DFT results

At the r2SCAN with HSE06 band edges level, InGaAs$_{2}$ (110) contacted by PtGe$_{2}$ (remark: this method failed a lab check: a barrier's change between two contacts on one III–V crystal; this method failed a lab check: a barrier's change between two nitrides or other such compounds on Si or Ge) shows a φ$_{Bn}$ of 0.19 eV and a φ$_{Bp}$ of 0.33 eV. At the r2SCAN+rVV10 with HSE06 band edges level, bixbyite Lu$_{2}$O$_{3}$ (110) on a rhombohedral MgTiO$_{3}$ (10$\bar{1}$4) substrate shows a VBM of Lu$_{2}$O$_{3}$ relative to MgTiO$_{3}$ of 0.83 eV and a CBM of Lu$_{2}$O$_{3}$ relative to MgTiO$_{3}$ of 1.28 eV. At the r2SCAN+rVV10 level, P3112 V6C5(0001) on P4/mmm TiAl(101) shows a work of interfacial separation of 5.37 J m-2, a shortest nearest-neighbour distance across the interface of 2.00 Å and a Φ(V$_{6}$C$_{5}$) − Φ(TiAl) of 1.15 eV. At the HSE06 + SOC level, AlSb/Al$_{0.125}$Ga$_{0.875}$As$_{0.25}$Sb$_{0.75}$ grown on InAs(001) shows a CBM of Al$_{0.125}$Ga$_{0.875}$As$_{0.25}$Sb$_{0.75}$ relative to AlSb of -0.596 eV, a VBM of AlSb relative to Al$_{0.125}$Ga$_{0.875}$As$_{0.25}$Sb$_{0.75}$ of -0.304 eV, a computed band gap of AlSb of 1.419 eV and a computed band gap of Al$_{0.125}$Ga$_{0.875}$As$_{0.25}$Sb$_{0.75}$ of 0.519 eV.